HSE12s predicts that a thin film exposing the (100) face of Ti2In5 (thickness ≈ 10 Å, Zn substituted for the outermost In) has a spin polarisation near the Fermi level of -14.51 % and a largest spin moment on one atom of 1.563 μB.
vdW-DF-C09 predicts that neutral Cu at an interstitial site (Cu_i) in SrSiV2O8 in P-3 (36 atoms per supercell, pure elements as reference) (remark: doubtful: it includes the strain energy of another functional's geometry) has a formation energy of 1.85 eV.
PBEsol gives a neutral Zn interstitial in La2Pd5Zn2 in P4/mmm (36-atom cell) a density of states within about 0.4 eV of the Fermi level of 0.398 states/eV per atom.
r2SCAN gives a B substitutional on C (BC) in CsAuC2 in P4/mmm (on 1 of 32 sublattice sites) a net spin moment of the cell of 1 μB and a largest spin moment on one atom of 0.188 μB.
SG4 predicts that an As substitutional on Ge (AsGe) (next to 2 Ge and 8 Ti) in Ti4TaGe3 in C2/c (on 1 of 12 sublattice sites) (remark: doubtful: it includes the strain energy of another functional's geometry) has a substitution energy of -0.31 eV.
HSE06 predicts that a Se substitutional on Br (SeBr) (next to 2 Ca) in Rb2CaBr4 in C2/m (on 1 of 20 sublattice sites) (remark: doubtful: two programs disagree under PBEsol) has a largest spin moment on one atom of 0.724 μB.
PBEsol gives a Cl substitutional on Te (ClTe) (site 2 of 4) in Hg2ZnSTe2 in Cm (on 1 of 12 sublattice sites) a calculated gap between filled and empty levels of 0.000 eV.
SevenNet-l3i5 (machine-learned potential) gives Pb substituting for Sn in Sr2Ni4SnAs3 in P-4m2 (1 in 4) a substitution energy of 0.75 eV.
LDA predicts that a sheet of Sn3ZnO4 in Amm2 (1 layer) has a hole mass (harmonic mean over directions) of 4.754 m_e.
rVV10 predicts that Sc2Pd5Au5 in C2/m has a density of states within about 0.4 eV of the Fermi level of 0.328 states/eV per atom.
PET-MAD-S 1.6 (machine-learned potential) gives ScTi2Sb in Cmcm (remark: without LO-TO splitting) a highest zone-center phonon frequency of 249 cm-1.
PBEsol predicts that TiIr2In (110) in P4/mmm (film thickness 8.4 Å) has a work function of 4.58 eV.